{"formula": "ScPt2B", "sg": "P6222, #180", "xc": "r2SCAN", "sunlight absorbed by an opaque piece [%]": 49, "daylight through a 10 nm film [%]": 24, "width of hyperbolic range [eV]": 0.00, "mean interband ε2 from 800 to 2500 nm": 31}